Computed values

DFT-r2SCAN predicts that wurtzite AlN with Zn on 8.33% of the cation sites and Zr on 8.33% of the cation sites ((0001) film at 0% biaxial strain, one quasi-random Al40Zn4Zr4N48 cell, lowest unconstrained path found for polarization reversal in 48 formula units) (remark: not checked against measurements) has an activation barrier for ferroelectric switching of 83.5 meV per formula unit.

HSE06 on r²SCAN+rVV10 geometries predicts that gadolinium-doped HfO2 in the polar Pca2_1 phase, Gd on 12.5% of cation sites with compensating V_O on 3.12% of O sites (biaxially strained (+2%) (001) film, single Hf28Gd4O62 SQS, coherent polarization reversal by exchange of the polar and nonpolar spacer layers) (remark: not checked against measurements) has an activation barrier for ferroelectric switching of 38.7 meV per formula unit.

DFT-r2SCAN gives Zn-Ge co-doped wurtzite GaN with 25% Zn and 25% Ge on the cation sites (zero stress, single Ga24Zn12Ge12N48 SQS, lowest-energy unconstrained switching path found, 48 f.u. reversed) (remark: not checked against measurements) an activation barrier for ferroelectric switching of 111.2 meV per formula unit.

DFT-r2SCAN gives polar o-ZrO2 co-doped on the cation sublattice with Mg (6.25%) and Ta (12.5%) (stress-free cell, one SQS of composition Zr26Ta4Mg2O64, uniform +P to -P reversal, polar ↔ spacer layers) (remark: not checked against measurements; another path to the same state is lower) an activation barrier for ferroelectric switching of 42.5 meV per formula unit.

DFT (LDA) gives HfO2:Ce (Pca2₁, Ce on 6.25% of cation sites) ((001) film, +3% biaxial strain, Hf30Ce2O64 SQS cell, homogeneous polarization switching via Pbcm with O crossing the cation planes) (remark: not checked against measurements) an activation barrier for ferroelectric switching of 154.4 meV per formula unit, a relative energy of the reversed state (initial state = 0, dopants not redistributed) of -0.1 meV per formula unit and a spontaneous polarization Ps (half the switched charge along c) of 71.6 μC cm⁻².

DFT (LDA) predicts that polar orthorhombic (Pca21) Hf0.75Zr0.25O2 with Ge on 6.25% of the cation sites (stress-free, one quasi-random Hf23Zr7Ge2O64 cell, uniform polarization reversal with the polar and spacer layers swapping roles) (remark: not checked against measurements; another path to the same state is lower) has an activation barrier for ferroelectric switching of 85.8 meV per formula unit.

HSE06 on r²SCAN+rVV10 geometries predicts that Mg-Sn co-doped wurtzite AlN with 8.33% Mg and 8.33% Sn on the cation sites (zero stress, single Al40Mg4Sn4N48 SQS, lowest-energy unconstrained switching path found, 48 f.u. reversed) (remark: not checked against measurements) has an activation barrier for ferroelectric switching of 83.4 meV per formula unit.

HSE06 on r²SCAN+rVV10 geometries gives polar o-ZrO2 co-doped on the cation sublattice with Mg (3.12%) and W (3.12%) (zero external stress, single Zr30MgWO64 SQS cell, concerted ferroelectric switching by O migration across the cation layers via Pbcm) (remark: not checked against measurements) an activation barrier for ferroelectric switching of 161.3 meV per formula unit.

DFT (LDA) predicts that wurtzite AlN with Ca on 16.7% of the cation sites and Zr on 16.7% of the cation sites ((0001) film at -1% biaxial strain, one quasi-random Al32Ca8Zr8N48 cell, uniform polarization reversal through the layered hexagonal structure) (remark: not checked against measurements) has an activation barrier for ferroelectric switching of 321.2 meV per formula unit, a relative energy of the reversed state (initial state = 0, dopants not redistributed) of -17.1 meV per formula unit and a spontaneous polarization Ps (half the switched charge along c) of 117.1 μC cm⁻².

DFT-PBEsol gives Zn-Ti co-doped wurtzite GaN with 8.33% Zn and 8.33% Ti on the cation sites ((0001) film, biaxial strain ε = -2%, one Ga40Zn4Ti4N48 quasirandom cell, lowest-lying unconstrained +P to −P path found, 48 f.u.) (remark: not checked against measurements) an activation barrier for ferroelectric switching of 108.4 meV per formula unit.

r²SCAN+rVV10 predicts that wz-ZnO with a cation-site Cd concentration of 8.33% ((0001) film, biaxial strain ε = -1%, one Zn44Cd4O48 quasirandom cell, lowest-lying unconstrained +P to −P path found, 48 f.u.) (remark: not checked against measurements) has an activation barrier for ferroelectric switching of 68.5 meV per formula unit.

DFT (LDA) predicts that wz-AlN with Zr and compensating vacancies on 6.25% and 2.08% of the cation lattice sites, respectively ((0001)-oriented film at -2% epitaxial strain, biaxial, one Al44Zr3N48 special quasirandom structure, uniform switching through the hexagonal layered (h-BN-type) phase) (remark: not checked against measurements) has an activation barrier for ferroelectric switching of 444.7 meV per formula unit, a relative energy of the reversed state (initial state = 0, dopants not redistributed) of 0.2 meV per formula unit and a spontaneous polarization Ps (half the switched charge along c) of 137.4 μC cm⁻².

DFT-PBEsol predicts that strontium-doped Hf0.5Zr0.5O2 in the polar Pca2_1 phase, Sr on 6.25% of cation sites with compensating V_O on 3.12% of O sites ((001) film, biaxial strain ε = 0%, one Hf15Zr15Sr2O62 quasirandom cell, lowest-lying unconstrained +P to −P path found, 32 f.u.) (remark: not checked against measurements) has an activation barrier for ferroelectric switching of 27.0 meV per formula unit.

DFT-r2SCAN predicts that wurtzite GaN with Be on 12.5% of the cation sites and Ti on 12.5% of the cation sites (stress-free, one quasi-random Ga36Be6Ti6N48 cell, lowest unconstrained path found for polarization reversal in 48 formula units) (remark: not checked against measurements) has an activation barrier for ferroelectric switching of 86.5 meV per formula unit.

DFT-r2SCAN gives w-Al0.67Sc0.33N with 4.17% P on the anion sublattice (stress-free, single Al32Sc16P2N46 special quasirandom structure, collective polarization reversal through the hexagonal-BN-like intermediate) (remark: not checked against measurements) an activation barrier for ferroelectric switching of 161.8 meV per formula unit, a relative energy of the reversed state (initial state = 0, dopants not redistributed) of 2.8 meV per formula unit and a spontaneous polarization Ps (half the switched charge along c) of 109.5 μC cm⁻².

DFT (LDA) gives Zn-Sn co-doped wurtzite AlN with 25% Zn and 25% Sn on the cation sites (stress-free, single Al24Zn12Sn12N48 special quasirandom structure, collective polarization reversal through the hexagonal-BN-like intermediate) (remark: not checked against measurements) an activation barrier for ferroelectric switching of 279.0 meV per formula unit, a relative energy of the reversed state (initial state = 0, dopants not redistributed) of -3.1 meV per formula unit and a spontaneous polarization Ps (half the switched charge along c) of 129.2 μC cm⁻².

DFT (LDA) predicts that polar o-Hf0.5Zr0.5O2 co-doped on the cation sublattice with Ca (6.25%) and Ta (12.5%) (zero external stress, single Hf13Zr13Ta4Ca2O64 SQS cell, concerted ferroelectric switching via tetragonal geometry) (remark: not checked against measurements; the tetragonal structure is distorted) has an activation barrier for ferroelectric switching of 47.7 meV per formula unit, a relative energy of the reversed state (initial state = 0, dopants not redistributed) of -13.5 meV per formula unit and a spontaneous polarization Ps (half the switched charge along c) of 56.1 μC cm⁻².

DFT-r2SCAN gives Ca-Ti co-doped wurtzite AlN with 8.33% Ca and 8.33% Ti on the cation sites ((0001)-oriented film at +2% epitaxial strain, biaxial, one Al40Ca4Ti4N48 special quasirandom structure, uniform switching through the hexagonal layered (h-BN-type) phase) (remark: not checked against measurements) an activation barrier for ferroelectric switching of 241.3 meV per formula unit, a relative energy of the reversed state (initial state = 0, dopants not redistributed) of 15.1 meV per formula unit and a spontaneous polarization Ps (half the switched charge along c) of 116.8 μC cm⁻².

r²SCAN+rVV10 predicts that polar o-HfO2 co-doped on the cation sublattice with Ba (6.25%) and Mo (6.25%) (stress-free cell, one SQS of composition Hf28Ba2Mo2O64, uniform +P to -P reversal, polar ↔ spacer layers) (remark: not checked against measurements) has an activation barrier for ferroelectric switching of 23.2 meV per formula unit, a relative energy of the reversed state (initial state = 0, dopants not redistributed) of -9.8 meV per formula unit and a spontaneous polarization Ps (half the switched charge along c) of 50.6 μC cm⁻².

DFT-r2SCAN gives gallium-doped ZrO2 in the polar Pca2_1 phase, Ga on 6.25% of cation sites with compensating V_O on 1.56% of O sites (biaxially strained (-1%) (111) film, single Zr30Ga2O63 SQS, coherent polarization reversal by exchange of the polar and nonpolar spacer layers) (remark: not checked against measurements; the polar phase is strongly distorted) an activation barrier for ferroelectric switching of 18.8 meV per formula unit, a relative energy of the reversed state (initial state = 0, dopants not redistributed) of 15.7 meV per formula unit and a spontaneous polarization Ps (half the switched charge along c) of 35.5 μC cm⁻².

r²SCAN+rVV10 gives scandium-doped Hf0.75Zr0.25O2 in the polar Pca2_1 phase, Sc on 12.5% of cation sites with compensating V_O on 3.12% of O sites (zero stress, single Hf21Zr7Sc4O62 SQS, lowest-energy unconstrained switching path found, 32 f.u. reversed) (remark: not checked against measurements) an activation barrier for ferroelectric switching of 24.0 meV per formula unit.

DFT (LDA) predicts that barium-doped Hf0.5Zr0.5O2 in the polar Pca2_1 phase, Ba on 3.12% of cation sites with compensating V_O on 1.56% of O sites ((001) film, biaxial strain ε = -3%, one Zr16Hf15BaO63 quasirandom cell, lowest-lying unconstrained +P to −P path found, 32 f.u.) (remark: not checked against measurements; the path passes a structure below both polar states) has an activation barrier for ferroelectric switching of 25.4 meV per formula unit.

DFT-PBEsol predicts that wz-ZnO with La and compensating vacancies on 12.5% and 6.25% of the cation lattice sites, respectively (stress-free, single Zn39La6O48 special quasirandom structure, collective polarization reversal through the hexagonal-BN-like intermediate) (remark: not checked against measurements) has an activation barrier for ferroelectric switching of 142.8 meV per formula unit, a relative energy of the reversed state (initial state = 0, dopants not redistributed) of 23.1 meV per formula unit and a spontaneous polarization Ps (half the switched charge along c) of 83.3 μC cm⁻².

HSE06 on r²SCAN+rVV10 geometries predicts that wurtzite AlN with In on 16.7% of the cation sites and Y on 16.7% of the cation sites (stress-free, one quasi-random Al32In8Y8N48 cell, lowest unconstrained path found for polarization reversal in 48 formula units) (remark: not checked against measurements) has an activation barrier for ferroelectric switching of 59.2 meV per formula unit.

HSE06 on r²SCAN+rVV10 geometries predicts that polar orthorhombic (Pca21) Hf0.75Zr0.25O2 with Ge on 3.12% of the cation sites (stress-free, one quasi-random Hf23Zr8GeO64 cell, uniform polarization reversal with oxygen crossing the cation planes, through Pbcm) (remark: not checked against measurements) has an activation barrier for ferroelectric switching of 194.1 meV per formula unit.

r²SCAN+rVV10 predicts that Pca21-phase ZrO2 with calcium on 3.12% of its cation sites, 1.56% of its O sites vacant to compensate and a further 3.12% vacant without compensation (zero stress, single Zr31CaO61 SQS, lowest-energy unconstrained switching path found, 32 f.u. reversed) (remark: not checked against measurements; may be too high; a path that begins at a vacancy wasn't tried) has an activation barrier for ferroelectric switching of 28.0 meV per formula unit.

HSE06 on r²SCAN+rVV10 geometries predicts that scandium-doped HfO2 in the polar Pca2_1 phase, Sc on 6.25% of cation sites with compensating V_O on 1.56% of O sites ((001) thin film, in-plane biaxial strain +1%, one Hf30Sc2O63 quasirandom supercell, homogeneous ferroelectric switching with the path passing through the tetragonal polymorph) (remark: not checked against measurements; the tetragonal structure is distorted) has an activation barrier for ferroelectric switching of 62.1 meV per formula unit.

HSE06 on r²SCAN+rVV10 geometries gives wz-BeO with a cation-site Mg concentration of 25% (zero stress, single Be36Mg12O48 SQS, lowest-energy unconstrained switching path found, 48 f.u. reversed) (remark: not checked against measurements) an activation barrier for ferroelectric switching of 37.6 meV per formula unit.

r²SCAN+rVV10 predicts that polar Pca2₁ Hf0.5Zr0.5O2 with cation-site Y and anion-site H fractions of 3.12% and 1.56% respectively (zero external stress, single Zr16Hf15YO63H SQS cell, concerted ferroelectric switching by O migration across the cation layers via Pbcm) (remark: not checked against measurements) has an activation barrier for ferroelectric switching of 144.6 meV per formula unit, a relative energy of the reversed state (initial state = 0, dopants not redistributed) of 0.9 meV per formula unit and a spontaneous polarization Ps (half the switched charge along c) of 66.7 μC cm⁻².

DFT (LDA) predicts that polar o-HfO2 co-doped on the cation sublattice with Y (6.25%) and Ta (6.25%) ((001) film, -2% biaxial strain, Hf28Y2Ta2O64 SQS cell, homogeneous polarization switching via Pbcm with O crossing the cation planes) (remark: not checked against measurements) has an activation barrier for ferroelectric switching of 139.4 meV per formula unit, a relative energy of the reversed state (initial state = 0, dopants not redistributed) of 0.0 meV per formula unit and a spontaneous polarization Ps (half the switched charge along c) of 67.4 μC cm⁻².

HSE06 on r²SCAN+rVV10 geometries gives Li-Si co-doped wurtzite AlN with 8.33% Li and 16.7% Si on the cation sites (zero stress, single Al36Si8Li4N48 SQS, lowest-energy unconstrained switching path found, 48 f.u. reversed) (remark: not checked against measurements) an activation barrier for ferroelectric switching of 89.5 meV per formula unit.

DFT-r2SCAN gives polar Pca2₁ Hf0.5Zr0.5O2 with cation-site Ta and anion-site N fractions of 12.5% and 6.25% respectively (zero external stress, single Hf14Zr14Ta4O60N4 SQS cell, concerted ferroelectric switching via tetragonal geometry) (remark: not checked against measurements; the tetragonal structure is distorted) an activation barrier for ferroelectric switching of 62.3 meV per formula unit, a relative energy of the reversed state (initial state = 0, dopants not redistributed) of -0.2 meV per formula unit and a spontaneous polarization Ps (half the switched charge along c) of 52.3 μC cm⁻².